Ti4InN in Cmcm, (100) surface, ending in Ti4InN over Ti4InN by DFT-r2SCAN => outer atoms move out from slab middle (In) 0.04 Å, outer atoms move out from slab middle (N) 0.05 Å
4H-silicon carbide in No. 186, (N_C + B_Si) complex by DFT-r2SCAN => binding energy (positive if they attract) (B_Si(-1) + N_C(+1) → B_Si–N_C(0)) 0.91 eV
wurtzite ZnO in P63mc, Cu on Zn's site next to interstitial Zn by DFT-HSE06 (remark: shallow levels aren't counted) => lowest stable charge 1 e
palladium selenite in No. 12, F_O defect, crystallographic position 8j, x/a = 0.22, y/b = 0.31, z/c = 0.71 by r²SCAN+rVV10 with HSE06 band edges => emission width at 300 K (hole capture at charge 0) 0.44 eV
strontium scandate in No. 62, Vac_Sr defect, in the growth regime where the defect forms most readily by r²SCAN with HSE06 band edges => formation energy with Fermi level in mid gap -0.14 eV
hafnia in No. 29, (Y_Hf + Sc_Hf) complex by DFT-HSE06 => net spin moment (charge -2) 0 μB
Pd₃CuAl₄ in No. 146, (011̄2) surface plane, terminated by Al (out of PdAl) over Cu by DFT-r2SCAN => work function 4.51 eV
MnNi₂Al₃ in No. 123, (100) surface plane, terminated by a half-occupied layer of MnNi₂ over 3 Al by DFT-r2SCAN => surface energy 2.28 J/m²